tetragonal (P42/nmc) Hf0.5Zr0.5O2 with Ti on 12.5% of the cation sites, clamped to the polar phase's (111) plane at +2% biaxial strain, in its own lowest orientation, one quasi-random Hf14Zr14Ti4O64 cell by DFT-LDA (remark: the same calculation in r2SCAN+rVV10 missed its lab check; the tetragonal cell is distorted, and is tetragonal only on average; linear only in small fields) -> mean static dielectric constant at fixed strain 37.7, out-of-plane static dielectric constant (constant strain, fourfold axis ~55° from the surface normal) 33.2, smallest principal static relative permittivity, strain-clamped 19.8, median principal value of the static relative permittivity tensor, constant strain 41.8, largest principal static dielectric constant at fixed strain 51.6